r²SCAN predicts that Ti2RhPd in I4/mmm has a mean Bader basin volume V_Bader of Ti of 10.2 Å³, a mean Bader basin volume V_Bader of Rh of 20.5 Å³ and a mean Bader basin volume V_Bader of Pd of 19.3 Å³. r2SCAN+rVV10 predicts that Ba₂PtBi₂ in C2/m, No. 12 has a mean Bader basin volume V_Bader of Ba of 29.6 Å³, a mean Bader basin volume V_Bader of Pt of 29.8 Å³ and a mean Bader basin volume V_Bader of Bi of 39.7 Å³. r²SCAN gives ScZrCSe in P-6m2 a mean Bader basin volume V_Bader of Sc of 10.1 Å³, a mean Bader basin volume V_Bader of Zr of 13.1 Å³, a mean Bader basin volume V_Bader of C of 17.2 Å³ and a mean Bader basin volume V_Bader of Se of 25.3 Å³. r2SCAN+rVV10 gives La3Y2Sb3 in P63/mcm a mean Bader basin volume V_Bader of La of 28.0 Å³, a mean Bader basin volume V_Bader of Y of 19.3 Å³ and a mean Bader basin volume V_Bader of Sb of 39.6 Å³. r2SCAN+rVV10 gives K₂GeSeS₂ in P-1, No. 2 a mean Bader basin volume V_Bader of K of 22.0 Å³, a mean Bader basin volume V_Bader of Ge of 14.0 Å³, a mean Bader basin volume V_Bader of Se of 43.0 Å³ and a mean Bader basin volume V_Bader of S of 35.4 Å³. r²SCAN gives V₉W₄ in R-3m, No. 166 a mean Bader basin volume V_Bader of V of 11.6 Å³ and a mean Bader basin volume V_Bader of W of 19.9 Å³. r2SCAN+rVV10 predicts that C12H9N2O5PV in P21/m has a mean Bader basin volume V_Bader of N of 12.6 Å³, a mean Bader basin volume V_Bader of H of 6.0 Å³, a mean Bader basin volume V_Bader of V of 7.3 Å³, a mean Bader basin volume V_Bader of C of 10.0 Å³, a mean Bader basin volume V_Bader of P of 2.8 Å³ and a mean Bader basin volume V_Bader of O of 16.8 Å³. r²SCAN predicts that BaLa₅Zn₄ in P4/mmm, No. 123 has a mean Bader basin volume V_Bader of Ba of 42.5 Å³, a mean Bader basin volume V_Bader of La of 30.8 Å³ and a mean Bader basin volume V_Bader of Zn of 28.2 Å³. r²SCAN gives MgInSn in I4mm a mean Bader basin volume V_Bader of Mg of 8.5 Å³, a mean Bader basin volume V_Bader of In of 31.1 Å³ and a mean Bader basin volume V_Bader of Sn of 33.8 Å³. r²SCAN predicts that TiPH in P-6m2, No. 187 has a mean Bader basin volume V_Bader of Ti of 8.7 Å³, a mean Bader basin volume V_Bader of P of 18.5 Å³ and a mean Bader basin volume V_Bader of H of 4.8 Å³. r2SCAN+rVV10 predicts that RaSiAs₂ in I-42d, No. 122 has a mean Bader basin volume V_Bader of Ra of 31.5 Å³, a mean Bader basin volume V_Bader of Si of 14.9 Å³ and a mean Bader basin volume V_Bader of As of 32.7 Å³. r2SCAN+rVV10 predicts that C₁₇H₁₄O₈ in P-1, No. 2 has a mean Bader basin volume V_Bader of C of 8.6 Å³, a mean Bader basin volume V_Bader of H of 5.9 Å³ and a mean Bader basin volume V_Bader of O of 15.3 Å³. r²SCAN gives HfZr₂Ga in P4/mmm, No. 123 a mean Bader basin volume V_Bader of Hf of 20.0 Å³, a mean Bader basin volume V_Bader of Zr of 18.5 Å³ and a mean Bader basin volume V_Bader of Ga of 24.1 Å³. r2SCAN+rVV10 predicts that Rb₆MnS₄ in P6₃mc, No. 186 has a mean Bader basin volume V_Bader of Rb of 28.8 Å³, a mean Bader basin volume V_Bader of Mn of 14.1 Å³ and a mean Bader basin volume V_Bader of S of 38.9 Å³. r²SCAN predicts that SrB4O6F2 in P-1 has a mean Bader basin volume V_Bader of Sr of 16.8 Å³, a mean Bader basin volume V_Bader of B of 1.4 Å³, a mean Bader basin volume V_Bader of O of 16.1 Å³ and a mean Bader basin volume V_Bader of F of 15.9 Å³. r2SCAN+rVV10 gives AgAuAl₂Te₄ in I-42m, No. 121 a mean Bader basin volume V_Bader of Ag of 24.4 Å³, a mean Bader basin volume V_Bader of Au of 28.9 Å³, a mean Bader basin volume V_Bader of Al of 9.0 Å³ and a mean Bader basin volume V_Bader of Te of 42.0 Å³. r²SCAN gives Na₂Lu₂B₂TeO₁₀ in P2₁/c, No. 14 a mean Bader basin volume V_Bader of Na of 8.6 Å³, a mean Bader basin volume V_Bader of Lu of 11.8 Å³, a mean Bader basin volume V_Bader of B of 1.5 Å³, a mean Bader basin volume V_Bader of Te of 8.4 Å³ and a mean Bader basin volume V_Bader of O of 14.6 Å³. r2SCAN+rVV10 predicts that Cu₂(SeH)Se in C2/m, No. 12 has a mean Bader basin volume V_Bader of Cu of 14.1 Å³, a mean Bader basin volume V_Bader of H of 6.1 Å³ and a mean Bader basin volume V_Bader of Se of 25.4 Å³. r2SCAN+rVV10 predicts that Y₂SbTe in R3m, No. 160 has a mean Bader basin volume V_Bader of Y of 17.6 Å³, a mean Bader basin volume V_Bader of Sb of 41.3 Å³ and a mean Bader basin volume V_Bader of Te of 42.2 Å³. r2SCAN+rVV10 predicts that C30H34O2 in P-1 has a mean Bader basin volume V_Bader of C of 9.6 Å³, a mean Bader basin volume V_Bader of H of 6.7 Å³ and a mean Bader basin volume V_Bader of O of 17.4 Å³. r2SCAN+rVV10 gives ordered Sr₀.₅Ca₁.₅Ni in C2/m, No. 12 a mean Bader basin volume V_Bader of Sr of 27.0 Å³, a mean Bader basin volume V_Bader of Ca of 27.4 Å³ and a mean Bader basin volume V_Bader of Ni of 36.6 Å³. r²SCAN predicts that AmS2 in P21/c has a mean Bader basin volume V_Bader of Am of 19.1 Å³ and a mean Bader basin volume V_Bader of S of 22.4 Å³. r²SCAN gives Y₂Rh₃Ga₉ in Cmcm, No. 63 a mean Bader basin volume V_Bader of Y of 15.2 Å³, a mean Bader basin volume V_Bader of Rh of 19.7 Å³ and a mean Bader basin volume V_Bader of Ga of 15.6 Å³. r2SCAN+rVV10 predicts that C14H26CuO20S2 in P-1 has a mean Bader basin volume V_Bader of Cu of 9.5 Å³, a mean Bader basin volume V_Bader of H of 2.7 Å³, a mean Bader basin volume V_Bader of C of 9.1 Å³, a mean Bader basin volume V_Bader of O of 17.3 Å³ and a mean Bader basin volume V_Bader of S of 5.2 Å³.